Calculated properties

Crystal	Symmetry	Theory	Result
Ba3Sr2Si2N6	C2/c	r2SCAN	electron density of states mass 0.54 m_e; effective density of conduction states at 300 K 9.9e+18 per cm³; distance to the next conduction band 0.45 eV; hole mass 1.8 m_e; hole density of states mass 2.8 m_e; effective density of valence states at 300 K 1.2e+20 per cm³
ordered Mg0.5Hg0.5Se	R3m	r2SCAN+rVV10	electron density of states mass 0.084 m_e; effective density of conduction states at 300 K 6.1e+17 per cm³; distance to the next conduction band 2.53 eV; hole mass 0.68 m_e; hole density of states mass 1.7 m_e; effective density of valence states at 300 K 5.4e+19 per cm³
AgZnInTe3	Cm	r2SCAN+rVV10	electron density of states mass 0.086 m_e; effective density of conduction states at 300 K 6.3e+17 per cm³; distance to the next conduction band 1.43 eV; hole mass 0.44 m_e; hole density of states mass 1.4 m_e; effective density of valence states at 300 K 4.3e+19 per cm³
RbKCuBr4	P21/m	r2SCAN+rVV10	electron density of states mass 5.5 m_e; effective density of conduction states at 300 K 3.2e+20 per cm³; distance to the next conduction band of its spin 0.00 eV; hole mass 19 m_e; hole density of states mass 13 m_e; effective density of valence states at 300 K 1.1e+21 per cm³
NaY(CO3)2	C2/c	r2SCAN	electron density of states mass 1.2 m_e; effective density of conduction states at 300 K 3.4e+19 per cm³; distance to the next conduction band 0.76 eV; hole mass 2.8 m_e; hole density of states mass 4.1 m_e; effective density of valence states at 300 K 2.1e+20 per cm³
LiInSn2Br6	R3	r2SCAN+rVV10	electron density of states mass 0.77 m_e; effective density of conduction states at 300 K 1.7e+19 per cm³; distance to the next conduction band 0.03 eV; hole mass 0.47 m_e; hole density of states mass 0.44 m_e; effective density of valence states at 300 K 7.3e+18 per cm³
Rb2Mo(O2)4	P21/c	r2SCAN	electron density of states mass 12 m_e; effective density of conduction states at 300 K 1.1e+21 per cm³; distance to the next conduction band 0.00 eV; hole mass 31 m_e; hole density of states mass 15 m_e; effective density of valence states at 300 K 1.4e+21 per cm³
C10H9NO3	P-1	r2SCAN+rVV10	electron density of states mass 6.1 m_e; effective density of conduction states at 300 K 3.8e+20 per cm³; distance to the next conduction band 0.08 eV; hole mass 7.9 m_e; hole density of states mass 9.0 m_e; effective density of valence states at 300 K 6.7e+20 per cm³
C14H11GdN2O11	P-1	r2SCAN+rVV10	electron density of states mass 7.9 m_e; effective density of conduction states at 300 K 5.6e+20 per cm³; distance to the next conduction band of its spin 0.00 eV; hole mass 10 m_e; hole density of states mass 8.2 m_e; effective density of valence states at 300 K 5.9e+20 per cm³
Rb3Tl3AgCl8	C2/m	r2SCAN+rVV10	electron density of states mass 10 m_e; effective density of conduction states at 300 K 8.5e+20 per cm³; distance to the next conduction band of its spin 3.64 eV; hole mass 4.4 m_e; hole density of states mass 3.9 m_e; effective density of valence states at 300 K 1.9e+20 per cm³
RbCuCdS2	Cmme	r2SCAN+rVV10	electron density of states mass 0.42 m_e; effective density of conduction states at 300 K 7e+18 per cm³; distance to the next conduction band 0.27 eV; hole mass 1.5 m_e; hole density of states mass 1.5 m_e; effective density of valence states at 300 K 4.6e+19 per cm³
C8H10BLiO10	P-1	r2SCAN+rVV10	electron density of states mass 18 m_e; effective density of conduction states at 300 K 2e+21 per cm³; distance to the next conduction band 0.01 eV; hole mass 28 m_e; hole density of states mass 13 m_e; effective density of valence states at 300 K 1.1e+21 per cm³
Cs2RbV3F12	P-1	r2SCAN+U	electron density of states mass 21 m_e; effective density of conduction states at 300 K 2.4e+21 per cm³; distance to the next conduction band of its spin 0.00 eV; distance to the conduction bottom of the other spin 1.23 eV; hole density of states mass 17 m_e; effective density of valence states at 300 K 1.7e+21 per cm³
Ag2In2GeS6	Cc	r2SCAN	electron density of states mass 0.25 m_e; effective density of conduction states at 300 K 3.1e+18 per cm³; distance to the next conduction band 0.72 eV; hole mass 1.5 m_e; hole density of states mass 1.4 m_e; effective density of valence states at 300 K 4.4e+19 per cm³
CdIn2F8	C2/m	r2SCAN	electron density of states mass 0.46 m_e; effective density of conduction states at 300 K 7.7e+18 per cm³; distance to the next conduction band 4.00 eV; hole mass 6.0 m_e; hole density of states mass 8.8 m_e; effective density of valence states at 300 K 6.5e+20 per cm³
C9H5NO3	Pbcn	r2SCAN+rVV10	electron density of states mass 5.9 m_e; effective density of conduction states at 300 K 3.6e+20 per cm³; distance to the next conduction band 0.00 eV; hole mass 17 m_e; hole density of states mass 15 m_e; effective density of valence states at 300 K 1.4e+21 per cm³